Formula & Space group & System & Functional & Remark & Result \\
\hline
Hf2Ni & I4/mcm & - & OFR2 & doubtful: the average over energy may be far from the value at the Fermi level itself, and can even change the other way & density of states within about 0.4 eV of the Fermi level 1.149 states/eV per atom \\
Ta8Mo & I4/mmm & neutral C interstitial, 27-atom cell & OFR2 & doubtful & density of states within about 0.4 eV of the Fermi level 1.059 states/eV per atom \\
PdTe4 & Pmna & Te-site Se (Se_Te) (4-fold site), sublattice concentration 1/32 & HSE06+D3(BJ) & - & density of states within about 0.4 eV of the Fermi level 0.380 states/eV per atom \\
Nb2In & I4/mmm & Nb-site Cr (Cr_Nb), sublattice concentration 1/18 & HSE12s & - & density of states within about 0.4 eV of the Fermi level 0.553 states/eV per atom \\
SnGe4Si9 & R3m & neutral Si-on-Ge antisite defect (Si_Ge) (next to 1 Si and 3 Sn), periodic cell with 42 atoms & GFN1-xTB (tight binding) & - & density of states within about 0.4 eV of the Fermi level 0.115 states/eV per atom \\
In2CuMnS4 & I-42m & neutral missing In atom (v_In), periodic cell with 32 atoms & DFT-HSE06 & - & density of states within about 0.4 eV of the Fermi level 0.128 states/eV per atom; spin polarisation near the Fermi level -19.86 %; net spin moment of the cell 19.65 μB; largest spin moment on one atom 4.415 μB \\
Sc3Pd12Sb & P4/mmm & neutral Pd-on-Sc antisite defect (Pd_Sc) (site 2 of 2), periodic cell with 32 atoms & DFT-PBEsol & - & density of states within about 0.4 eV of the Fermi level 0.681 states/eV per atom \\
Pd2In3 & P-3m1 & In-site Pb (Pb_In) (6-fold site), x_Pb = 3.7% & MS-PBEl & - & density of states within about 0.4 eV of the Fermi level 0.273 states/eV per atom \\
Sr3Ca5 & Cmmm & - & TM & - & density of states within about 0.4 eV of the Fermi level 1.222 states/eV per atom \\
AgCo3CuAl3 & P4mm & - & DFT-PBEsol & - & density of states within about 0.4 eV of the Fermi level 0.733 states/eV per atom; spin polarisation near the Fermi level -52.24 %; largest spin moment on one atom 1.648 μB \\
Pb2HfRuO6 & I4/m & neutral missing Pb atom (v_Pb), periodic cell with 30 atoms & BEEF-vdW & - & density of states within about 0.4 eV of the Fermi level 0.231 states/eV per atom; spin polarisation near the Fermi level -44.98 %; net spin moment of the cell 8.001 μB; largest spin moment on one atom 1.754 μB \\
La3Cu4Al4 & I-42m & - & vdW-DF3-opt2 & - & density of states within about 0.4 eV of the Fermi level 0.589 states/eV per atom \\
CdHfBi & Fmmm & - & DFT-PBEsol & - & density of states within about 0.4 eV of the Fermi level 0.488 states/eV per atom \\
Pt4Cu3 & R3 & Pt-site Pd (Pd_Pt) (site 1 of 2), sublattice concentration 1/16 & WC & - & density of states within about 0.4 eV of the Fermi level 0.816 states/eV per atom \\
SrLaSi3 & Cmcm & neutral Si interstitial, 30-atom cell & DFT-HSE06 & - & density of states within about 0.4 eV of the Fermi level 0.408 states/eV per atom \\
orthorhombic La2CuO4 & - & La-site Cd (Cd_La), sublattice concentration 1/8 & r2SCAN+SOC & doubtful: the average over energy may be far from the value at the Fermi level itself, and can even change the other way & density of states within about 0.4 eV of the Fermi level 0.153 states/eV per atom \\
CsK3NiO4 & Cm & - & DFT-PBEsol & - & density of states within about 0.4 eV of the Fermi level 0.642 states/eV per atom; spin polarisation near the Fermi level -84.00 %; largest spin moment on one atom 0.836 μB; energy of mixing from Cs4NiO4 and K4NiO4 in the C2/m structure 9.924 meV/atom \\
Ti8Ta2C5 & P-1 & - & DFT-PBEsol & - & density of states within about 0.4 eV of the Fermi level 0.635 states/eV per atom \\
TaRhCu4 & F-43m & Cu-site Pd (Pd_Cu), x_Pd = 3.12% & DFT-PBEsol & - & density of states within about 0.4 eV of the Fermi level 0.427 states/eV per atom \\
Y2Pt3AuGa4 & P-4m2 & - & AM05 & - & density of states within about 0.4 eV of the Fermi level 0.531 states/eV per atom \\
Pd4Ni2Ge2Si & Amm2 & neutral missing Si atom (v_Si), periodic cell with 36 atoms & DFT-HSE06 & - & density of states within about 0.4 eV of the Fermi level 0.270 states/eV per atom \\
Nb2RuIr9 & P4/mmm & neutral missing Ru atom (v_Ru), periodic cell with 48 atoms & DFT-HSE06 & - & density of states within about 0.4 eV of the Fermi level 0.473 states/eV per atom \\
Ti10Ge3Si3 & Amm2 & Ga substituting for Si (site 2 of 2), 1 in 6 & DFT-r2SCAN & - & density of states within about 0.4 eV of the Fermi level 0.647 states/eV per atom \\
Ta3W2Mo4 & P-3m1 & neutral missing Mo atom (v_Mo) (next to 1 Mo, 4 Ta and 3 W), periodic cell with 36 atoms & HSE03 & - & density of states within about 0.4 eV of the Fermi level 0.488 states/eV per atom \\